Compound  Space group  System  Method  Electron affinity [eV]
(11$\bar{2}$0)-oriented ordered Ge$_{0.75}$Si$_{0.25}$ surface  R3m  H-terminated 7.9 Å slab  HSE06@PBE  3.03